Computed values

Crystal & Symmetry & Case & Method & Remark & Result \\
\hline
triclinic ordered Hf$_{1.25}$Zr$_{0.25}$Ti$_{0.5}$N & P1, triclinic & - & DFT-r2SCAN & - & cell length a 5.249 Å; b 6.147 Å; cell parameter along the c axis 6.147 Å \\
V6Cr3MoAl2 & I4mm & - & SevenNet-l3i5 (machine-learned potential) & - & isotropic aggregate V$_S$ 2.883 km/s; elastic Debye temperature θ$_D$ 406.4 K \\
hexagonal YTlSeTe & P-6m2, hexagonal & (11-20) surface, film thickness 10.5 Å & r2SCAN+rVV10 & - & surface energy σ 0.7 J/m2 \\
orthorhombic MgPd$_3$O$_6$ & Cmmm, orthorhombic & neutral oxygen-site vacancy ($\mathrm{V_{O}}$) (3-fold site), 40-atom supercell, referenced to the pure elements & r2SCAN+rVV10 & - & formation enthalpy 2.1 eV \\
tetragonal Ag$_3$Cu$_2$ & P4/nmm, tetragonal & (101) surface, film thickness 11.2 Å & MACE-MPA-0 (machine-learned potential) & - & surface energy σ 1.0 J/m2 \\
orthorhombic MnNi$_5$ & Cmmm, orthorhombic & (010) surface, film thickness 20.9 Å & DFT (LDA) & doubtful: it includes the strain energy of another functional's geometry & surface energy σ 3.0 J/m2 \\
Nb3Fe7CoAl & P3m1 & neutral Al-on-Fe antisite (next to 6 Fe), 36-atom cell, from the pure elements & r2SCAN+rVV10 & not the ground state; doubtful: it includes the strain energy of another functional's geometry & formation enthalpy -0.9 eV \\
AgBr & - & (110) film, around 14 angstroms thick, outermost silver swapped out for rubidium & DFT-PBEsol & - & valence band maximum below the vacuum level 2.0 eV \\